Within rev-vdW-DF2, Sb₂Te₃ (#166) (tetradymite structure, tensile strain along [21̄1̄0], remaining stress components zero) is found to have a true tensile stress (at 1% tensile strain) of 0.50 GPa, a true tensile stress (at 2.5% tensile strain) of 1.19 GPa and a true tensile stress (at 5% tensile strain) of 2.25 GPa. HfO₂ (#29) (polar orthorhombic structure with a > c > b, pulled along [001], all other stress components relaxed to zero) was studied in r²SCAN, where its true tensile stress (at 9.4% tensile strain) equals 26.5 GPa, its true tensile stress (at 9.7% tensile strain) equals 26.1 GPa and its true tensile stress (at 10% tensile strain) equals 25.4 GPa. BaF₂ (#225) (fluorite structure, uniaxial tension along [100], all other stress components relaxed) was studied in PBEsol (remark: past the first instability in r2SCAN), where its true tensile stress (at 32.5% tensile strain) equals 24.5 GPa, its true tensile stress (at 35% tensile strain) equals 25.9 GPa, its true tensile stress (at 37.5% tensile strain) equals 27.0 GPa, its true tensile stress (at 40% tensile strain) equals 27.9 GPa, its true tensile stress (at 42.5% tensile strain) equals 28.5 GPa and its true tensile stress (at 45% tensile strain) equals 28.9 GPa. Within PBEsol, TiSi₂ (#180) (C40-type, [101̄0] tensile loading, transverse and shear stresses relaxed) is found to have a true tensile stress (at 1% tensile strain) of 3.13 GPa, a true tensile stress (at 2.5% tensile strain) of 7.36 GPa, a true tensile stress (at 5% tensile strain) of 13.3 GPa, a true tensile stress (at 7.5% tensile strain) of 17.9 GPa, a true tensile stress (at 10% tensile strain) of 21.3 GPa and a true tensile stress (at 12.5% tensile strain) of 23.6 GPa. Within RPBE, BAs (#216) (constant hydrostatic P = −2 GPa, tension ∥ [100], other σij relaxed, σ and ε referenced to the state under P alone) is found to have a true tensile stress (at 30% tensile strain) of 42.4 GPa, a true tensile stress (at 32.5% tensile strain) of 42.3 GPa, a true tensile stress (at 35% tensile strain) of 41.8 GPa and a true tensile stress (at 37.5% tensile strain) of 40.9 GPa. AlTi (#123) (L10 phase, relaxed tension in the [110] direction) was studied in PBEsol (remark: past the first instability in r2SCAN), where its true tensile stress (at 7.5% tensile strain) equals 8.13 GPa, its true tensile stress (at 10% tensile strain) equals 9.52 GPa, its true tensile stress (at 12.5% tensile strain) equals 10.4 GPa, its true tensile stress (at 13.8% tensile strain) equals 10.5 GPa, its true tensile stress (at 15% tensile strain) equals 10.4 GPa and its true tensile stress (at 15.6% tensile strain) equals 10.3 GPa. Within r²SCAN, RuO₂ (#136) (rutile-type, pulled along [001] with all other stress components at zero) is found to have a true tensile stress (at 1% tensile strain) of 4.45 GPa, a true tensile stress (at 2.5% tensile strain) of 11.1 GPa, a true tensile stress (at 5% tensile strain) of 21.9 GPa, a true tensile stress (at 7.5% tensile strain) of 31.8 GPa, a true tensile stress (at 10% tensile strain) of 40.4 GPa and a true tensile stress (at 12.5% tensile strain) of 47.3 GPa. W5Si3 (I4/mcm) (W5Si3-type structure, in tension along [001], other stresses relaxed) was studied in r²SCAN (remark: past the first instability in r2SCAN), where its true tensile stress (at 22.5% tensile strain) equals 29.3 GPa, its true tensile stress (at 25% tensile strain) equals 29.8 GPa, its true tensile stress (at 27.5% tensile strain) equals 30.4 GPa, its true tensile stress (at 30% tensile strain) equals 31.0 GPa, its true tensile stress (at 32.5% tensile strain) equals 31.5 GPa and its true tensile stress (at 35% tensile strain) equals 32.0 GPa. An ordered alloy with Si on 1 of 8 Ti sites in TiN (#225) (neutral Ti7SiN8 cell of symmetry Fm-3m, in tension along [100], other stresses relaxed) was studied in PBEsol, where its true tensile stress (at 12.5% tensile strain) equals 32.8 GPa and its true tensile stress (at 15% tensile strain) equals 29.7 GPa. Within r²SCAN, AlFe (#221) (under [100] uniaxial tensile stress) (remark: a lower, probably false magnetic state was set aside; run without spin, though a magnetic state lies lower at the highest stress; past the first instability in r2SCAN) is found to have a true tensile stress (at 7.5% tensile strain) of 12.4 GPa, a true tensile stress (at 10% tensile strain) of 15.6 GPa, a true tensile stress (at 12.5% tensile strain) of 18.5 GPa, a true tensile stress (at 15% tensile strain) of 21.0 GPa, a true tensile stress (at 17.5% tensile strain) of 23.2 GPa and a true tensile stress (at 20% tensile strain) of 22.3 GPa. CdTe (F-43m) (in tension along [211], other stresses relaxed) was studied in r²SCAN, where its true tensile stress (at 1% tensile strain) equals 0.40 GPa, its true tensile stress (at 2.5% tensile strain) equals 1.00 GPa, its true tensile stress (at 5% tensile strain) equals 2.04 GPa, its true tensile stress (at 7.5% tensile strain) equals 3.06 GPa, its true tensile stress (at 10% tensile strain) equals 4.03 GPa and its true tensile stress (at 12.5% tensile strain) equals 4.92 GPa. Al₂Pt (#225) (fluorite-type structure, uniaxial strain normal to (111), lateral lattice fixed) was studied in RPBE, where its true tensile stress (at 18% tensile strain) equals 18.9 GPa, its true tensile stress (at 19.8% tensile strain) equals 19.1 GPa, its true tensile stress (at 21% tensile strain) equals 19.0 GPa, its true tensile stress (at 22.5% tensile strain) equals 18.5 GPa and its true tensile stress (at 24% tensile strain) equals 17.9 GPa. An ordered alloy with S on 1 of 16 Ru sites in Ru (#194) (neutral Ru15S cell of symmetry Pm, in tension along [0001], other stresses relaxed) was studied in r²SCAN (remark: the cell distorts with no load, and only one orientation of that was followed), where its true tensile stress (at 1% tensile strain) equals 4.34 GPa, its true tensile stress (at 2.5% tensile strain) equals 10.6 GPa, its true tensile stress (at 5% tensile strain) equals 19.7 GPa, its true tensile stress (at 7.5% tensile strain) equals 26.7 GPa, its true tensile stress (at 8.8% tensile strain) equals 28.8 GPa and its true tensile stress (at 9.4% tensile strain) equals 29.3 GPa. ScN (Fm-3m) (in tension along [111], other stresses relaxed) was studied in RPBE (remark: past the first instability in r2SCAN), where its true tensile stress (at 25% tensile strain) equals 70.8 GPa, its true tensile stress (at 27.5% tensile strain) equals 73.7 GPa, its true tensile stress (at 30% tensile strain) equals 76.1 GPa, its true tensile stress (at 32.5% tensile strain) equals 77.1 GPa, its true tensile stress (at 35% tensile strain) equals 78.4 GPa and its true tensile stress (at 37.5% tensile strain) equals 78.5 GPa. Within r²SCAN, an ordered alloy with Hf on 1 of 16 Cu sites in Cu (#225) (Cu₁₅Hf (neutral, Im-3m), loaded in tension along [110] with the transverse and shear stresses relaxed) is found to have a true tensile stress (at 6% tensile strain) of 3.75 GPa, a true tensile stress (at 6.8% tensile strain) of 3.69 GPa and a true tensile stress (at 7.5% tensile strain) of 3.56 GPa. Within PBEsol, W (Pm-3n) (A15 structure, in tension along [110], other stresses relaxed) is found to have a true tensile stress (at 1% tensile strain) of 3.13 GPa, a true tensile stress (at 2.5% tensile strain) of 7.60 GPa, a true tensile stress (at 5% tensile strain) of 14.4 GPa, a true tensile stress (at 7.5% tensile strain) of 20.4 GPa, a true tensile stress (at 10% tensile strain) of 25.5 GPa and a true tensile stress (at 12.5% tensile strain) of 29.6 GPa. Within r²SCAN, Al₃Ir (#194) (Na₃As prototype, [0001] tensile loading, all other stresses zero) is found to have a true tensile stress (at 15% tensile strain) of 26.7 GPa and a true tensile stress (at 17.5% tensile strain) of 25.8 GPa. Within PBEsol, RuSi (#221) (pulled along [100] under a steady isostatic pressure of 4 GPa, otherwise free to deform, stress and strain zeroed after pressurization) is found to have a true tensile stress (at 1% tensile strain) of 4.72 GPa, a true tensile stress (at 2.5% tensile strain) of 11.3 GPa, a true tensile stress (at 5% tensile strain) of 20.9 GPa and a true tensile stress (at 7.5% tensile strain) of 27.1 GPa. Within r²SCAN, ZnS (F-43m) (in tension along [111], other stresses relaxed) is found to have a true tensile stress (at 13.8% tensile strain) of 13.0 GPa, a true tensile stress (at 15% tensile strain) of 12.8 GPa and a true tensile stress (at 17.5% tensile strain) of 10.8 GPa. AlV₂C (#194) (MAX-phase structure under uniaxial tensile stress along [21̄1̄0], lateral and shear stresses relaxed to zero) was studied in PBEsol (remark: past the first instability in r2SCAN), where its true tensile stress (at 20% tensile strain) equals 33.1 GPa, its true tensile stress (at 22.5% tensile strain) equals 33.9 GPa, its true tensile stress (at 25% tensile strain) equals 33.9 GPa and its true tensile stress (at 27.5% tensile strain) equals 22.2 GPa. Within PBEsol, VN (#225) (under [111] uniaxial tensile stress) (remark: in r2SCAN the structure is unstable, or nearly so, even before it's strained) is found to have a true tensile stress (at 30% tensile strain) of 85.4 GPa, a true tensile stress (at 32.5% tensile strain) of 91.6 GPa, a true tensile stress (at 35% tensile strain) of 97.4 GPa, a true tensile stress (at 37.5% tensile strain) of 102.7 GPa, a true tensile stress (at 40% tensile strain) of 107.2 GPa and a true tensile stress (at 42.5% tensile strain) of 110.4 GPa. ScAl₃ (#221) (L1₂ structure, superimposed hydrostatic pressure of 8 GPa, [100] tension, other stresses relaxed, stress and strain relative to the pressurized cell) was studied in PBEsol (remark: past the first instability in r2SCAN), where its true tensile stress (at 17.5% tensile strain) equals 21.4 GPa, its true tensile stress (at 20% tensile strain) equals 22.7 GPa, its true tensile stress (at 22.5% tensile strain) equals 23.9 GPa, its true tensile stress (at 25% tensile strain) equals 24.8 GPa, its true tensile stress (at 27.5% tensile strain) equals 25.3 GPa and its true tensile stress (at 30% tensile strain) equals 25.5 GPa. An ordered alloy with La on 1 of 16 Mo sites in Mo (#229) (neutral Mo₁₅La supercell, space group Pm-3m, uniaxial tension along [100], transverse stresses relaxed) was studied in r²SCAN, where its true tensile stress (at 10.5% tensile strain) equals 24.0 GPa, its true tensile stress (at 11.2% tensile strain) equals 23.8 GPa, its true tensile stress (at 11.9% tensile strain) equals 23.6 GPa and its true tensile stress (at 12.5% tensile strain) equals 23.0 GPa. Within r²SCAN, CrSi2 (P6222) (C40 structure, in tension along [10-10], other stresses relaxed) is found to have a true tensile stress (at 1% tensile strain) of 3.98 GPa, a true tensile stress (at 2.5% tensile strain) of 9.25 GPa, a true tensile stress (at 5% tensile strain) of 16.2 GPa, a true tensile stress (at 7.5% tensile strain) of 21.3 GPa, a true tensile stress (at 10% tensile strain) of 24.7 GPa and a true tensile stress (at 12.5% tensile strain) of 26.7 GPa. Within r²SCAN, HfC (#225) (under [100] uniaxial tensile stress) is found to have a true tensile stress (at 1% tensile strain) of 4.69 GPa, a true tensile stress (at 2.5% tensile strain) of 10.8 GPa, a true tensile stress (at 5% tensile strain) of 18.8 GPa and a true tensile stress (at 7.5% tensile strain) of 24.6 GPa. WC (#187) (WC-type, [21̄1̄0] tension under a constant hydrostatic tensile stress of 2 GPa, other stress components relaxed, stress and strain relative to the hydrostatic state) was studied in RPBE, where its true tensile stress (at 1% tensile strain) equals 5.62 GPa, its true tensile stress (at 2.5% tensile strain) equals 13.4 GPa, its true tensile stress (at 5% tensile strain) equals 24.6 GPa, its true tensile stress (at 7.5% tensile strain) equals 34.1 GPa, its true tensile stress (at 10% tensile strain) equals 42.1 GPa and its true tensile stress (at 12.5% tensile strain) equals 48.3 GPa. Within RPBE, BeTe (#216) (under [111] uniaxial tensile stress) is found to have a true tensile stress (at 1% tensile strain) of 1.07 GPa, a true tensile stress (at 2.5% tensile strain) of 2.60 GPa, a true tensile stress (at 5% tensile strain) of 4.87 GPa, a true tensile stress (at 7.5% tensile strain) of 6.73 GPa, a true tensile stress (at 10% tensile strain) of 8.01 GPa and a true tensile stress (at 12.5% tensile strain) of 8.49 GPa.